| Formula | Symmetry | System | Theory | Remark | Result |
|---|---|---|---|---|---|
| reaction Mo(PhEt)* + O* → Mo* + cyclo[C(CH2CH3)(O)CHCHCHCHCH]* on Mo(110) | - | PhEt: ethylbenzene | harmonic transition-state theory on RPBE//rev-vdW-DF2 | the saddle is only one stage's, and another may be higher; the barrier may be far too high, as the path may not begin at the reactant's lowest pose; DFT didn't follow the whole path | 200 °C forward rate constant per site at unit coverages, log10(k/s⁻¹) -18.8; 300 °C forward rate constant per site at unit coverages, log10(k/s⁻¹) -13.4; 400 °C forward rate constant per site at unit coverages, log10(k/s⁻¹) -9.5; log10 of the reverse rate constant in s⁻¹ at 300 °C, per site at unit coverages 2.4 |
| amorphous 3:2:1 indium-gallium-zinc oxide | - | In atom (with a share of the trapped electrons; neighbours O at 2.11, 2.14, 2.28 and 2.57 Å; nearest metal In at 2.87 Å; 2.08 Å from the defect) at an O vacancy (charge 0; the missing O was bonded to 2 In and 2 Ga; nearest metals In at 2.1 Å, In at 2.1 Å, Ga at 2.1 Å, Ga at 2.4 Å and In at 3.5 Å) | HSE06 ΔSCF on r2SCAN geometries | not checked against measurements; a learned potential made the glass | In 3d binding energy relative to the average for indium in the defect-free film -0.53 eV |
| bare (110)-oriented tantalum surface | - | ordered monolayer of the phosphonic acid C12H27O3P (R-PO(OH)2 → RPO3* + H2, R = dodecyl), grafting density 4.35 molecules/nm², 1 per simulation cell | rev-vdW-DF2 | - | gauche defect count of the molecular tails 0 per cell; avg. no. of bonds to substrate 3 per molecule; mean d(O_mol–Ta_surf) 2.07 Å |
| gas-phase dissociative electron attachment e⁻ + Ti(vinyl)Cl3 → Ti(vinyl)Cl2 + Cl⁻ | - | - | B2GP-PLYP-D3(BJ)//ωB97X-D3(BJ) | not checked against measurements | thermochemical reaction threshold ΔE(0 K) 0.66 eV |
| gaseous HfOBr | - | name: bromooxohafnium | ωB97X-D3(BJ) | - | distance between the hafnium and oxygen atoms 1.735 Å; distance between the hafnium and bromine atoms 2.498 Å; bond angle ∠(Br–Hf–O) 113 deg |
| amorphous 3:1:1 indium-gallium-zinc oxide | - | O atom (bonded to 2 In, 1 Ga and 1 Zn; 3.96 Å from the defect) at an O vacancy (charge +2; the missing O was bonded to 1 In and 2 Ga; nearest metals Ga at 2.0 Å, In at 2.1 Å, Ga at 2.3 Å, Zn at 2.7 Å and In at 3.4 Å) | LAK on r2SCAN geometries | such values missed their lab check; a learned potential made the glass | NQCC C_Q for ¹⁷O -2.34 MHz |
| 180-degree domain wall lying in (010) in ferroelectric Pca21 Hf0.5Zr0.5O2 | - | with the tetragonal pattern reversed and the polar layers in register, which is locally Pbca, cations ordered in planes that alternate along c, at -3% biaxial strain across the polar axis | HSE06 on r2SCAN+rVV10 geometries | not checked against measurements | DW energy -71 mJ/m²; barrier per unit wall area for the whole wall to advance one step, oxygen through the cation plane 197.9 mJ/m² |
| wurtzite-structure GaN with 18.8% cation-site occupancy by hafnium and 6.25% charge-compensating metal-site vacancies | - | relaxed lattice parameters and positions (zero stress), one Ga36Hf9N48 SQS, no configurational averaging | r²SCAN | not checked against measurements | longitudinal bulk acoustic wave velocity along the c axis, open circuit 5.79 km s⁻¹ |
| bixbyite diindium trioxide | Ia-3 | complex of a C substitutional on O and an O vacancy defect, charge +1, spin 1/2, about C1 symmetry, nucleus: O with 4 In at 2.12 to 2.26 Å, 2.92 Å from the atom with the most spin | r2SCAN on HSE06 geometries | this charge is never the stable one; in a test radical the isotropic part was over 25% off the all-electron value | ¹⁷O A_iso -27.1 MHz; anisotropic ¹⁷O hyperfine coupling constant b (A∥ = a + 2b) -9.04 MHz |
| low-cristobalite SiO2(101) (single-silanol coverage: 4.9 nm⁻²) | - | band of the symmetric Si-O stretch of O bonded to C and Si (mixed with the skeletal bend at Si bonded to C and three O; the higher in wavenumber of 2 such; one mode per cell) at the reacting site after the step O-H* + SiPh(OMe)3 → O-SiPh(OMe)2* + MeOH, computational cell 1.6 nm² in area | PBEsol | such values missed their lab check in r2SCAN+rVV10; the product may have lower forms | harmonic frequency 767 cm^-1 |
| 4H-carborundum | P63mc | Pt substitutional on C, polytype 4H, quasicubic carbon site, 1×10^20 charge-neutral defects per cm³, mean over all directions | r2SCAN + T-matrix and Boltzmann transport | this method missed its lab check | reduction in lattice thermal conductivity at 300 K 74 %; thermal resistivity increment ΔW (300 K) 6.5 m K/kW |
| monoclinic hafnium(IV) oxide | - | Hg substitutional on Hf, total spin moment of 0 μB in the +2 charge state and 1 μB in the +1 charge state | HSE06 | such values missed their lab check | emission FWHM at 0 K for electron capture in charge state +2 0.52 eV |